Simulation summary

Hf1 O4 Zr1 [Pc, no. 7], point defect S$_{\mathrm{O}}$, at an O site coordinated by 2 Hf and 1 Zr (mean distance 2.11 Å), magnetic moment 1 μB in charge state +3 and 0 μB in charge state +2, metastable configuration in charge state +2; DFT-r2SCAN (remark: one charge is never the lowest (negative U); this method missed its lab check); (3+/2+) level relative to the valence band maximum 0.15 eV; (3+/2+) level's depth below the conduction band minimum 4.32 eV
InAl3P4 [P-43m], Pt on In's site, an ordered alloy; r2SCAN with HSE06 band edges (remark: spin-orbit coupling matters here, and is left out; less sure for a partly filled d or f shell; a charge may not be stable; the host's gap may be too narrow); (2+/+) level relative to the valence band maximum 0.20 eV; (2+/+) level's depth below the conduction band minimum 2.20 eV
cubic CaF$_{2}$, point defect Y$_{\mathrm{Ca}}$, spin magnetic moments of 1 and 0 μB in charge states 0 and -1, respectively, metastable in charge state -1; DFT-HSE06 (remark: one charge is never the lowest (negative U); one charge would lose its carrier to a band); (0/-) level relative to the valence band maximum 9.52 eV; (0/-) level's depth below the conduction band minimum -0.08 eV
c-In$_{2}$O$_{3}$, nearest-neighbor Ti$_{\mathrm{In}}$–V$_{\mathrm{In}}$ pair, In sites with 6 O ligands, mean bond length 2.18 Å, and 6 O ligands, mean bond length 2.19 Å, net spin moment 1 μB when the charge is -1 and 0 μB when it is -2, metastable geometry at charge -1; DD-r2SCAN (remark: one charge is never the lowest (negative U)); (-/2-) level relative to the valence band maximum 2.04 eV; (-/2-) level's depth below the conduction band minimum 1.48 eV
Al4 As1 Sb3 [P-43m, no. 215], point defect Pb$_{\mathrm{Al}}$, alloy with ordered site occupancies; r2SCAN+rVV10 with HSE06 band edges (remark: spin-orbit coupling matters here, and is left out; this method missed its lab check); (+/0) level relative to the valence band maximum 1.00 eV; (+/0) level's depth below the conduction band minimum 0.42 eV
interstitially incorporated Ni in amorphous TiSi$_{2}$O$_{6}$, averaged over the lowest-energy site in each cell; HSE06 on r2SCAN geometries (remark: not checked against measurements; a learned potential made the glass; charge or spin leaves the guest in some cells; an electronic state is unsure; inside a band); (3+/2+) level relative to the valence band maximum -0.18 eV
wurtzite AlN, point defect Co$_{\mathrm{Al}}$, μ$_{tot}$(q = +1) = 5 μB, μ$_{tot}$(q = 0) = 4 μB; DFT-r2SCAN (remark: this method missed its lab check); (+/0) level relative to the valence band maximum 0.55 eV; (+/0) level's depth below the conduction band minimum 4.35 eV
α-TeO2 [P41212], Er on Te's site; DFT-HSE06 (remark: the host's gap may be too narrow; not checked against measurements; 4f levels left out); (2+/+) level relative to the valence band maximum 0.94 eV; (2+/+) level's depth below the conduction band minimum 3.26 eV; (+/-) level relative to the valence band maximum 0.94 eV; (+/-) level's depth below the conduction band minimum 3.25 eV
diamond cubic Si [Fd-3m], interstitial N next to interstitial O, net spin 0 μB at charge +1 and 1 μB at charge 0; DFT-HSE06 (remark: one charge is never the lowest (negative U)); (+/0) level relative to the valence band maximum 1.10 eV; (+/0) level's depth below the conduction band minimum 0.04 eV
monoclinic HfO2 [P21/c], interstitial W; DFT-HSE06 (remark: a lower state may be missing; spin-orbit coupling matters here, and is left out; less sure for a partly filled d or f shell; a charge may not be stable; the host's gap may be too narrow; this method missed its lab check); (0/-) level relative to the valence band maximum 5.08 eV; (0/-) level's depth below the conduction band minimum 0.64 eV; (-/2-) level relative to the valence band maximum 5.14 eV; (-/2-) level's depth below the conduction band minimum 0.59 eV
m-ZrO$_{2}$, point defect Re$_{\mathrm{Zr}}$; r2SCAN with HSE06 band edges (remark: spin-orbit coupling matters here, and is left out; less sure for a partly filled d or f shell; the host's gap may be too narrow); (-/3-) level relative to the valence band maximum 4.61 eV; (-/3-) level's depth below the conduction band minimum 0.60 eV
anosovite-type Ta$_{3}$N$_{5}$, point defect Mn$_{\mathrm{Ta}}$, 8f position, CN = 6 (N), average neighbour distance 2.09 Å; DFT-HSE06 (remark: less sure for a partly filled d or f shell; this method missed its lab check); (+/-) level relative to the valence band maximum 0.16 eV; (+/-) level's depth below the conduction band minimum 2.11 eV
3C-SiC [F-43m], Fe on Si's site, net spin 4 μB at charge 0 and 5 μB at charge -1; DD-r2SCAN; (0/-) level relative to the valence band maximum 1.12 eV; (0/-) level's depth below the conduction band minimum 1.49 eV
C-type Dy$_{2}$O$_{3}$, point defect Li$_{\mathrm{Dy}}$, at the 8a Wyckoff position with 6 O nearest neighbours, average distance 2.28 Å; r2SCAN with HSE06 band edges + a polaron self-interaction correction (remark: the host's gap may be too narrow; the carriers probably lie mostly on the host's atoms; 4f levels left out); (-/2-) level relative to the valence band maximum 1.56 eV; (-/2-) level's depth below the conduction band minimum 3.89 eV
zinc-blende GaP, point defect Pt$_{\mathrm{Ga}}$, μ$_{tot}$(q = +1) = 2 μB, μ$_{tot}$(q = 0) = 3 μB; HISS (remark: the spin is unsure; this method missed its lab check); (+/0) level relative to the valence band maximum 0.32 eV; (+/0) level's depth below the conduction band minimum 2.23 eV
sphalerite ZnTe, nearest-neighbor V$_{\mathrm{Te}}$–V$_{\mathrm{Te}}$ pair, most stable geometry for each charge state; DFT-HSE06 (remark: not checked against measurements); (2+/0) level relative to the valence band maximum 1.15 eV; pressure derivative of the (+2/0) level position above the valence-band maximum -139 meV/GPa; pressure derivative of the (+2/0) level depth below the conduction-band minimum 249 meV/GPa
molybdenite (MoS$_{2}$) [P6$_{3}$/mmc, no. 194], point defect C$_{\mathrm{S}}$, μ$_{tot}$(q = 0) = 0 μB, μ$_{tot}$(q = -1) = 1 μB; DFT-r2SCAN (remark: this method missed its lab check); (0/-) level relative to the valence band maximum 0.38 eV; (0/-) level's depth below the conduction band minimum 0.61 eV
Al3 Ga1 P4 [P-43m, no. 215], point defect F$_{\mathrm{P}}$, alloy with ordered site occupancies; DFT-HSE06; (2+/0) level relative to the valence band maximum 1.08 eV; (2+/0) level's depth below the conduction band minimum 1.23 eV
an extra Ge atom in amorphous TiO2, mean over cells' lowest sites; HSE06 on r2SCAN geometries (remark: not checked against measurements; a learned potential made the glass; a charge between them is left out, as it didn't stay on the guest); (4+/2+) level relative to the valence band maximum 3.17 eV
ferroelectric LiNbO$_{3}$ [R3c, no. 161], point defect Pt$_{\mathrm{Li}}$; DD-RSH-CAM (remark: spin-orbit coupling matters here, and is left out; less sure for a partly filled d or f shell; the carriers may be the host's own; a charge may not be stable; a less sure level); (-/2-) level relative to the valence band maximum 5.57 eV; (-/2-) level's depth below the conduction band minimum 0.63 eV
cubic diamond (C), point defect Co$_{\mathrm{C}}$, μ$_{tot}$(q = +1) = 0 μB, μ$_{tot}$(q = 0) = 1 μB; DFT-r2SCAN (remark: this method missed its lab check); (+/0) level relative to the valence band maximum 1.61 eV; (+/0) level's depth below the conduction band minimum 2.75 eV
Aurivillius-phase SrBi$_{2}$Ta$_{2}$O$_{9}$ [Cmc2$_{1}$, no. 36], point defect Mn$_{\mathrm{i}}$; DFT-HSE06 (remark: a lower state may be missing; less sure for a partly filled d or f shell; the host's gap is unsure; this method missed its lab check); (5+/4+) level relative to the valence band maximum 0.49 eV; (5+/4+) level's depth below the conduction band minimum 3.26 eV; (4+/3+) level relative to the valence band maximum 1.39 eV; (4+/3+) level's depth below the conduction band minimum 2.37 eV
α-Al$_{2}$O$_{3}$ [R-3c, no. 167], nearest-neighbor C$_{\mathrm{O}}$–Mg$_{\mathrm{Al}}$ pair, most stable geometry for each charge state; DD-r2SCAN (remark: not checked against measurements); (0/-) level relative to the valence band maximum 4.26 eV; pressure derivative of the (0/-1) level position above the valence-band maximum 4 meV/GPa; pressure derivative of the (0/-1) level depth below the conduction-band minimum 46 meV/GPa
Al1 Ga1 Sb2 [P-4m2, no. 115], point defect Na$_{\mathrm{Al}}$, alloy with ordered site occupancies; DFT-HSE06 (remark: spin-orbit coupling matters here, and is left out; may be too deep); (0/-) level relative to the valence band maximum 0.15 eV; (0/-) level's depth below the conduction band minimum 0.94 eV; (-/2-) level relative to the valence band maximum 0.53 eV; (-/2-) level's depth below the conduction band minimum 0.56 eV
rock-salt MgO, point defect Cd$_{\mathrm{Mg}}$, μ$_{tot}$(q = +1) = 1 μB, μ$_{tot}$(q = 0) = 0 μB; DFT-r2SCAN (remark: one charge would lose its carrier to a band; this method missed its lab check); (+/0) level relative to the valence band maximum -0.05 eV; (+/0) level's depth below the conduction band minimum 5.74 eV
InAlP2 [P-4m2], Re on In's site; r2SCAN with HSE06 band edges (remark: spin-orbit coupling matters here, and is left out; less sure for a partly filled d or f shell); (+/0) level relative to the valence band maximum 0.84 eV; (+/0) level's depth below the conduction band minimum 1.43 eV; (0/-) level relative to the valence band maximum 1.93 eV; (0/-) level's depth below the conduction band minimum 0.33 eV
interstitially incorporated Ag in amorphous Al$_{2}$O$_{3}$, averaged over the lowest-energy site in each cell; PBEsol on r2SCAN geometries (remark: not checked against measurements; a learned potential made the glass); (2+/+) level relative to the valence band maximum 0.14 eV; (+/-) level relative to the valence band maximum 2.68 eV
2H-MoSe$_{2}$, point defect Sc$_{\mathrm{Mo}}$; r2SCAN+rVV10 with HSE06 band edges (remark: less sure for a partly filled d or f shell; a charge may not be stable; this method missed its lab check); (2-/3-) level relative to the valence band maximum 1.31 eV; (2-/3-) level's depth below the conduction band minimum 0.09 eV
rutile (TiO$_{2}$), point defect Os$_{\mathrm{Ti}}$, μ$_{tot}$(q = +3) = 1 μB, μ$_{tot}$(q = +2) = 2 μB; HISS (remark: depends on the cell's size; this method missed its lab check); (3+/2+) level relative to the valence band maximum 1.29 eV; (3+/2+) level's depth below the conduction band minimum 2.87 eV
interstitially incorporated Al in amorphous Hf$_{2}$Si$_{2}$O$_{5}$N$_{2}$, averaged over the lowest-energy site in each cell; DFT-r2SCAN (remark: not checked against measurements; a learned potential made the glass; charge or spin leaves the guest in some cells; a charge between them is left out, as it didn't stay on the guest); (3+/+) level relative to the valence band maximum 2.12 eV
zinc-blende ZnS [F-43m, no. 216], nearest-neighbor Na$_{\mathrm{Zn}}$–V$_{\mathrm{Zn}}$ pair, most stable geometry for each charge state; DFT-r2SCAN (remark: the pair may not be bound; not checked against measurements); (-/3-) level relative to the valence band maximum 1.31 eV; pressure derivative of the (-1/-3) level position above the valence-band maximum 4 meV/GPa; pressure derivative of the (-1/-3) level depth below the conduction-band minimum 54 meV/GPa
rutile MgF2 [P42/mnm], Er on Mg's site; DD-RSH-CAM (remark: a lower state may be missing; the host's gap may be too wide; this method missed its lab check; 4f levels left out); (+/0) level relative to the valence band maximum 12.27 eV; (+/0) level's depth below the conduction band minimum 1.95 eV; (0/-) level relative to the valence band maximum 13.04 eV; (0/-) level's depth below the conduction band minimum 1.18 eV